{"formula": "ordered Hf₀.₅Zr₀.₅O₂", "sg": "Pc", "case": "Al–C complex (AlZr–CO), polar orthorhombic phase, Hf and Zr in alternate (001) planes, charge +3, on the O site with 2 Zr at 2.04 to 2.16 Å and 1 Hf at 2.13 Å, atom: O with 1 C at 1.29 Å, 1 Zr at 2.17 Å and 1 Hf at 2.46 Å, 1.3 Å from the defect", "xc": "r2SCAN ΔSCF", "remark": "such values missed their lab check", "oxygen 1s core-electron binding energy minus its value at the same site in the defect-free lattice [eV]": 3.25, "O 1s core-level shift with respect to the site-averaged pristine bulk value [eV]": 3.03, "O 1s initial-state CLS vs. the equivalent site in defect-free bulk [eV]": 2.77, "ΔEB(O 1s) due to final-state effects (vs. the same site in the pristine host) [eV]": 0.48}
{"formula": "excess W atom in non-crystalline Ti₃₈B₂₅N₃₇", "case": "inserted into the largest voids, then relaxed, average over sites", "xc": "r²SCAN", "remark": "not checked against measurements; a learned potential made the glass; the glass settled further at some sites", "heat of solution relative to bulk W [eV]": 0.90}
{"formula": "4H-SiC", "case": "C–vacancy complex (CSi–VSi), polytype 4H, total charge Q = -1, local symmetry Cs", "xc": "HSE06 at r2SCAN's lattice", "remark": "the ground state's spin is unsure", "d_min(C–C) at the defect [Å]": 1.574}
{"formula": "elementary step Al(CH₃)₂F* → Al(CH₃)₂* + F* at the Al/Ni-terminated (110) surface of NiAl", "xc": "r2SCAN+rVV10//rev-vdW-DF2", "remark": "the same calculation in rev-vdW-DF2 missed its lab check; the top lies below the separated reactants or products", "transition-state energy relative to the adsorbed reactant [eV]": 0.59, "ETS relative to the gas-phase reactant [eV]": -0.89}